Simulation summary

Task: estimate the DFT-r2SCAN result for a single interstitial Nb atom in a-Ti$_{47}$N$_{33}$O$_{20}$ (inserted into the largest voids, then relaxed, average over sites) (remark: this method missed its lab check; a learned potential made the glass; other atoms move most in some hops; the glass settled further at some sites; single hops understate the barrier to diffusion).
Answer: smallest single-jump activation barrier 1.39 eV and saddle-point solution energy of the lowest-barrier hop vs. bulk Nb 1.93 eV

Task: estimate the PBEsol on r2SCAN geometries result for a single interstitial Sn atom in a-Ru$_{50}$Zr$_{50}$ (inserted into the largest voids, then relaxed, average over sites) (remark: the same calculation in r2SCAN missed its lab check; a learned potential made the glass; other atoms move most in some hops; single hops understate the barrier to diffusion).
Answer: smallest single-jump activation barrier 1.39 eV

Task: estimate the RPBE on r2SCAN geometries result for a single interstitial Zr atom in a-Ru$_{50}$Zr$_{50}$ (inserted into the largest voids, then relaxed, average over sites) (remark: the same calculation in r2SCAN missed its lab check; a learned potential made the glass; other atoms move most in some hops; single hops understate the barrier to diffusion).
Answer: smallest single-jump activation barrier 1.09 eV

Q: What does RPBE on r2SCAN geometries give for a single interstitial W atom in a-Ni$_{50}$Zr$_{50}$ (inserted into the largest voids, then relaxed, average over sites) (remark: the same calculation in r2SCAN missed its lab check; a learned potential made the glass; single hops understate the barrier to diffusion)?
A: The smallest single-jump activation barrier is 1.13 eV.

Task: estimate the DFT-r2SCAN result for a single interstitial P atom in a-Ti$_{42}$Si$_8$N$_{50}$ (inserted into the largest voids, then relaxed, average over sites) (remark: this method missed its lab check; a learned potential made the glass; other atoms move most in some hops; the glass settled further at some sites; single hops understate the barrier to diffusion).
Answer: smallest single-jump activation barrier 1.62 eV and saddle-point solution energy of the lowest-barrier hop vs. bulk P 1.27 eV

Task: estimate the DFT-r2SCAN result for an V atom dissolved interstitially in amorphous Ni$_{60}$Nb$_{40}$ (inserted into the largest voids, then relaxed, average over sites) (remark: this method missed its lab check; a learned potential made the glass; single hops understate the barrier to diffusion).
Answer: smallest single-jump activation barrier 1.23 eV

Task: estimate the DFT-r2SCAN result for a single interstitial Mg atom in a-Ti$_{38}$B$_{25}$N$_{37}$ (inserted into the largest voids, then relaxed, average over sites) (remark: this method missed its lab check; a learned potential made the glass; other atoms move most in some hops; single hops understate the barrier to diffusion).
Answer: smallest single-jump activation barrier 1.53 eV and saddle-point solution energy of the lowest-barrier hop vs. bulk Mg 1.25 eV

Task: estimate the PBEsol on r2SCAN geometries result for an V atom dissolved interstitially in amorphous Ir$_{45}$Ta$_{55}$ (inserted into the largest voids, then relaxed, average over sites) (remark: the same calculation in r2SCAN missed its lab check; a learned potential made the glass; single hops understate the barrier to diffusion).
Answer: smallest single-jump activation barrier 1.29 eV

Q: What does DFT-r2SCAN give for a single interstitial La atom in a-WSi$_2$ (inserted into the largest voids, then relaxed, average over sites) (remark: this method missed its lab check; a learned potential made the glass; other atoms move most in some hops; single hops understate the barrier to diffusion)?
A: The smallest single-jump activation barrier is 1.88 eV and the saddle-point solution energy of the lowest-barrier hop vs. bulk La is 1.45 eV.

Q: What does PBEsol on r2SCAN geometries give for a single interstitial Zr atom in a-Ta$_{75}$Si$_{25}$ (inserted into the largest voids, then relaxed, average over sites) (remark: the same calculation in r2SCAN missed its lab check; a learned potential made the glass; other atoms move most in some hops; single hops understate the barrier to diffusion)?
A: The smallest single-jump activation barrier is 2.44 eV and the saddle-point solution energy of the lowest-barrier hop vs. bulk Zr is 3.94 eV.

Q: What does DFT-r2SCAN give for an extra Li atom in amorphous NbN (relaxed from the largest voids, mean over sites) (remark: this method missed its lab check; a learned potential made the glass; some hops don't start from their lowest state; single hops understate the barrier to diffusion)?
A: The smallest single-jump activation barrier is 1.39 eV and the saddle-point solution energy of the lowest-barrier hop vs. bulk Li is 0.69 eV.

Q: What does DFT-r2SCAN give for a single interstitial Y atom in a-Ta$_{50}$N$_{32}$O$_{18}$ (inserted into the largest voids, then relaxed, average over sites) (remark: this method missed its lab check; a learned potential made the glass; other atoms move most in some hops; single hops understate the barrier to diffusion)?
A: The smallest single-jump activation barrier is 1.98 eV and the saddle-point solution energy of the lowest-barrier hop vs. bulk Y is -0.46 eV.